First-principles data

Crystal	Space group	Theory	Remark	Result
LaMg<sub>2</sub>Zn<sub>2</sub>	C2/m	MACE-MPA-0 (machine-learned potential)	doubtful: it relaxed to a cell whose proportions differ from the given one's by over 8%	isotropic shear modulus μ (Hill approximation) 19.84 GPa; Hill-averaged Young's modulus 51.80 GPa; polycrystalline Poisson's ratio ν (Hill average) 0.305; longitudinal sound velocity v<sub>l</sub> (polycrystalline) 4.002 km s⁻¹; shear sound speed (polycrystalline) 2.118 km s⁻¹; Debye temperature derived from elastic moduli 244.7 K
In<sub>2</sub>B<sub>4</sub>As<sub>3</sub>Bi<sub>3</sub>	P3m1	PBEsol	-	isotropic shear modulus μ (Hill approximation) 40.16 GPa; Hill-averaged Young's modulus 101.4 GPa; second-order elastic constant C<sub>11</sub> 124.4 GPa; second-order elastic constant C<sub>12</sub> 40.30 GPa; second-order elastic constant C<sub>13</sub> 37.25 GPa; second-order elastic constant C<sub>33</sub> 164.7 GPa